DFT results

HSE predicts that a Bᵢ× center in Rh₃PtTe₈ (C2/m) (36-atom supercell, referenced to the pure elements) (remark: doubtful: it includes the strain energy of another functional's geometry) has a formation energy of 1.75 eV. DFT-LDA predicts that a Siᵢ× center in Ge₁₁Si (R3) (supercell size: 48 atoms, chemical potential limit: Si-rich) (remark: doubtful: it includes the strain energy of another functional's geometry) has a formation energy of 3.18 eV. OFR2 gives a V_Ti× center (site 2 of 5) in Ti₇WCu₈ (Amm2) (32-atom supercell, referenced to the pure elements) (remark: doubtful: it includes the strain energy of another functional's geometry) a formation energy of 3.17 eV. GGA-PBEsol gives an Oᵢ× center in Ti₅Al₂C₂N (R3̄m) (40-atom supercell, referenced to the pure elements) a formation energy of -3.76 eV. DFT-LDA predicts that a neutral O vacancy (site 3 of 4) in CaPbTi2O6 (Amm2) (30-atom cell, from the pure elements) (remark: doubtful: it includes the strain energy of another functional's geometry) has a formation energy of 5.57 eV. r²SCAN gives a V_In× center in ZrCu₉In₂ (R3̄m) (36-atom supercell, referenced to the pure elements) a formation energy of 1.53 eV. GGA-PBEsol gives a neutral Sc-on-In antisite in ScInN2 (C2/c) (32-atom cell, from the pure elements) a formation energy of -4.50 eV. PBEsol+D3(BJ) gives a Si_C× center in SnSi₆C (P1) (32-atom supercell, referenced to the pure elements) (remark: doubtful: it includes the strain energy of another functional's geometry) a formation energy of -1.09 eV. MACE-MPA-0 (machine-learned potential) predicts that a Vac_Nb× center (site 2 of 3) in TaNb₃V₂C₃ (P3m1) (36-atom supercell, referenced to the pure elements) has a formation energy of 4.18 eV. PET-OMat-S (machine-learned potential) gives a Sb_Sc× center (3-fold site) in Sc₃C₂Sb (P6₃/mmc) (36-atom supercell, referenced to the pure elements) a formation energy of 2.35 eV. SevenNet-l3i5+D3(BJ) (machine-learned potential) predicts that a S_Se× center (site 1 of 2) in Cd₆SSe₅ (P31m) (36-atom supercell, referenced to the pure elements) has a formation energy of -0.24 eV. SCAN+rVV10 gives a neutral Te-on-Se antisite in Rb3NbSe3Te (R3m) (32-atom cell, from the pure elements) (remark: doubtful: it includes the strain energy of another functional's geometry) a formation energy of 0.71 eV. r²SCAN gives a Vac_V× center in a sheet of HfVS₂Se₂ (36-atom supercell, referenced to the pure elements) (remark: doubtful: it includes the strain energy of another functional's geometry) a formation energy of 5.03 eV. MACE-MPA-0 (machine-learned potential) predicts that a Hᵢ× center in WMo₂Se₂Te₄ (P6̄m2) (36-atom supercell, referenced to the pure elements) (remark: doubtful: it includes the strain energy of another functional's geometry) has a formation energy of 0.32 eV. SevenNet-0 (machine-learned potential) predicts that a Tiᵢ× center in TiVInC (P6₃mc) (32-atom supercell, referenced to the pure elements) has a formation energy of 3.24 eV. GGA-PBEsol predicts that an Ir_Ga× center in IrCoGa₂ (Fm3̄m) (32-atom supercell, referenced to the pure elements) has a formation energy of 1.99 eV. GGA-PBEsol gives a V_Sb× center (next to 2 Al and 2 Ga) in ordered Ga₀.₂₅Al₀.₇₅Sb (Amm2) (32-atom supercell, referenced to the pure elements) a formation energy of 3.10 eV. r²SCAN predicts that a neutral Zn-on-Mg antisite in MgZnSnO4 (Imma) (28-atom cell, from the pure elements) has a formation energy of 2.64 eV. WC gives a neutral Sn vacancy in LiSnAs (R-3m) (24-atom cell, from the pure elements) (remark: doubtful: it includes the strain energy of another functional's geometry) a formation energy of 1.64 eV. r²SCAN predicts that a neutral Au vacancy in ScPtAu (I4mm) (27-atom cell, from the pure elements) has a formation energy of 1.33 eV. SevenNet-0 (machine-learned potential) gives a neutral Pd-on-Au antisite (site 2 of 2) in PdAu4Ag5 (P4/mmm) (40-atom cell, from the pure elements) a formation energy of -0.13 eV. AM05 gives a neutral Tl-on-Na antisite (site 2 of 2) in Na2AgTlF6 (R3) (30-atom cell, from the pure elements) (remark: doubtful: it includes the strain energy of another functional's geometry) a formation energy of 2.34 eV. optPBE-vdW gives a Ta_Ti× center (site 2 of 3) in Ti₃Ta₂NbRu₆ (I4mm) (24-atom supercell, referenced to the pure elements) (remark: doubtful: it includes the strain energy of another functional's geometry) a formation energy of 1.18 eV. r2SCAN+D4 predicts that a V_C× center in K₂MgC₂O₆ (R3̄m) (44-atom supercell, referenced to the pure elements) has a formation energy of 10.39 eV. HSE gives a Cᵢ× center in CaY₂Cu₂Al₇ (C2/m) (36-atom supercell, referenced to the pure elements) (remark: doubtful: it includes the strain energy of another functional's geometry) a formation energy of 1.75 eV. MACE-MPA-0 (machine-learned potential) gives a V_In× center in LiPtIn₂ (Fm3̄m) (32-atom supercell, referenced to the pure elements) a formation energy of -0.16 eV. r²SCAN predicts that a neutral Sc-on-Pt antisite in Sc4Pt2AgZn (R-3m) (32-atom cell, from the pure elements) has a formation energy of 3.55 eV. GGA-PBEsol predicts that a Hᵢ× center in Ti₅CrC₂N₄ (P1) (24-atom supercell, referenced to the pure elements) has a formation energy of 1.28 eV. PET-MAD-S 1.6 (machine-learned potential) predicts that a neutral Ti-on-Sb antisite (next to 6 Ti) in ZrTi3Sb2P2 (P3m1) (32-atom cell, from the pure elements) has a formation energy of 3.22 eV. r2SCAN+D3(BJ)+SOC predicts that a Sc_Rh× center (next to 8 Sc) in Sc₄Rh₅In (P4/mmm) (40-atom supercell, referenced to the pure elements) (remark: doubtful: it includes the strain energy of another functional's geometry) has a formation energy of 2.96 eV. HSE predicts that a V_In× center (11-fold site) in Zr₂In₉ (P3̄) (supercell size: 33 atoms, chemical potential limit: In-rich) (remark: doubtful: it includes the strain energy of another functional's geometry) has a formation energy of 0.34 eV. vdW-DF2 predicts that a V_Bi× center in BiSb₂Te₄ (R3̄m) (28-atom supercell, referenced to the pure elements) (remark: doubtful: it includes the strain energy of another functional's geometry) has a formation energy of -1.52 eV.